Compound; Space group; Case; Functional; Remark; Result
BN; F-43m, #216; antisite nitrogen on the boron sublattice, charge +1, spin 1/2, about C3v symmetry, nucleus: N with 3 B at 1.51 Å, with the most spin; PBEsol on HSE06 geometries; -; "isotropic ¹⁴N hfcc 60.4 MHz; dipolar hyperfine coupling T of ¹⁴N (A∥ = A_iso + 2T) 28.1 MHz; C_Q(¹⁴N) 0.89 MHz; spin density integrated over the atom's Voronoi cell 0.496 electrons"
HfSiO4; I41/amd, #141; copper substitutional on hafnium, charge +1, spin 2, about C1 symmetry, nucleus: O with 1 Si at 1.71 Å and 1 Hf at 2.39 Å, 2.45 Å from the atom with the most spin; HSE06; a lower, rearranged state exists; spin-up minus spin-down p occupation in the atom's PAW sphere 0.693 electrons
H out-diffusion at the Si-terminated hexagonal MoSi2(10-11) surface; -; H overlayer of 9.8 nm⁻² (7/cell), least-bound adatom moving from its lowest-energy site at 2.15–4.3 Å depth to its lowest-energy site at ≤ 2.15 Å, the rest remaining on the surface, no tunnelling correction; RPBE + harmonic transition-state theory on rescaled rev-vdW-DF2 geometries and vibrations; not checked against measurements; "log₁₀(k/s⁻¹) at 200 °C 9.0; log₁₀(k/s⁻¹) at 300 °C 9.7; log₁₀(k/s⁻¹) at 400 °C 10.3"
In-Ga-Zn oxide (amorphous, 3:2:1 metal atomic ratio); -; "Zn atom (bonded to 4 O; 3.36 Å from the defect) at interstitial H (charge +1; as a hydroxyl; nearest metals Ga at 2.2 Å, Ga at 2.4 Å, Zn at 2.5 Å, In at 3.0 Å and In at 3.0 Å)"; HSE06 on r2SCAN geometries; "such values missed their lab check; a learned potential made the glass"; ⁶⁷Zn quadrupole coupling C_Q (eQV_zz/h) -21.1 MHz
reaction [Ce(C2H5NO2)(OH)(H2O)5]³⁺ ⇌ [CeO(C2H5NO2)(H2O)5]²⁺ + H⁺ in aqueous solution; -; ligand, in any protonation state: glycinate; LC-ωPBE-D3(BJ)/SMD//B3LYP-D4 with no outer waters and a literature proton hydration energy; "the same calculation in ωB97M-V/SMD missed its lab check; the method's mean absolute error on like measurements is 4.1 log units"; acid dissociation constant (pKa) at 25 °C -3.8
wurtzite GaN; P63mc; Li on Ga's site next to Mn on Ga's site, charge -1, Cs symmetry, local vibrational mode: the highest of 7, mostly of atoms other than the defect's Li; r2SCAN; may lie within the host's longitudinal optical band; isotopic shift in harmonic frequency on replacing ¹⁴N with ¹⁵N at a site 2.19 Å from the defect's Li -8.6 cm-1
amorphous oxide of In and Ga in the atomic ratio 2:1; -; "Ga atom (bonded to 5 O; 3.35 Å from the defect) at an O vacancy (charge +2; the missing O was bonded to 3 In; nearest metals In at 2.3 Å, In at 2.6 Å, Ga at 2.9 Å, In at 3.3 Å and Ga at 3.4 Å)"; r2SCAN; "such values missed their lab check; a learned potential made the glass; the sign means little, as η is near 1"; "⁷¹Ga quadrupole coupling constant (C_Q) -12.1 MHz; η_Q 0.90"
aqueous oxidation of Si(OSiH3)2(OH)-CH3 (low-k organosilicate cluster model) at its Si-C bond by peracetic acid (PAA); -; explicit solvation by 3 extra waters, 1 molar etchant, oxidation in more than one elementary step; ωB97M-V/SMD//B3LYP-D4; "this method missed its lab check; probably too high, as this functional overestimates saddles with a long O-O bond"; "Gibbs free energy barrier at 25 °C (largest rise from the reactants or any preceding minimum) 160.1 kJ/mol; base-10 logarithm of the per-bond Eyring rate in s⁻¹ at 25 °C and an etchant concentration of 1 mol L⁻¹ -15.3; log_10 of the per-bond second-order Eyring rate constant (M⁻¹ s⁻¹) at 25 °C in the dilute limit -15.3"
SiO2/Si0.5Ge0.5(001) strained to Si; -; "Si atom (bonded to 3 O at 1.62 to 1.65 Å and 1 Si at 2.63 Å; 1.4 Å from the defect's centre; 3.3 Å into the amorphous SiO2 from the interface) at an O vacancy (charge 0; 3.0 Å into the amorphous SiO2 from the interface) in a stack"; HSE06; "one small model of the interface; the alloy is an ordered stand-in"; Si IAO charge (ground state) 1.41 e
alpha-Al2O3; R-3c, #167; carbon substitutional on aluminum next to a lanthanum substitutional on aluminum, charge +2, spin 1/2, about C1 symmetry, nucleus: Al with 5 O at 1.79 to 1.97 Å, 2.69 Å from the atom with the most spin; DD-PBE0 on HSE06 geometries; the isotropic part lacks core polarization; "a_iso(²⁷Al) -12.0 MHz; ²⁷Al anisotropic hyperfine constant b (A∥ = a + 2b) 0.70 MHz"
CdS; F-43m, #216; tensile loading in the [110] direction, uniaxial stress state; r2SCAN; -; "ε_trans (⊥ load, ⊥ [001]) at ε_axial = +15% 2.3 %; ε_trans (⊥ load, ⊥ [001]) at ε_axial = +17.5% 2.5 %; ε_trans (⊥ load, ⊥ [001]) at ε_axial = +20% 2.5 %; ε_trans (⊥ load, ⊥ [001]) at ε_axial = +22.5% 1.6 %"
adlayer of NH2 on Al/Cu-terminated θ-CuAl2(101); -; supercell area of 1.41 nm²; optB88-vdW//rev-vdW-DF2; not checked against measurements; "integral formation energy per adsorbate at 0.7 nm⁻², NH3(g)/H2(g) references -0.99 eV; integral formation energy per adsorbate at 7.1 nm⁻², NH3(g)/H2(g) references -0.83 eV"